According to DFT-PBEsol, ScYAl2O6 (space group R32) (at 3 GPa) has an atomic volume of 9.6 Å^3/atom.